Computed values

crystal & case & theory & remark & initial-state Hf 4f binding-energy shift from the perfect crystal (one atom 2.2 Å from the defect's centre, the lower in value of 2 sorts there) [eV] & initial-state Hf 4f binding-energy shift from the perfect crystal (one atom 2.2 Å from the defect's centre, the higher in value of 2 sorts there) [eV] & initial-state Hf 4f binding-energy shift from the perfect crystal (one atom 3.3 Å from the defect's centre) [eV] & initial-state Hf 4f binding-energy shift from the perfect crystal (one atom 4.4 Å from the defect's centre) [eV] \\
\hline
m-HfO$_2$ & F–In defect pair (F$_{\mathrm{O}}$–In$_{\mathrm{Hf}}$), q = -2, 3-fold coordinated O site, host O–Hf bond lengths 2.04–2.14 Å & r2SCAN & such values missed their lab check, which had only other elements; the frozen core may make Hf's shifts 10 to 20% too large & -0.22 & -0.13 & -0.20 & -0.52 \\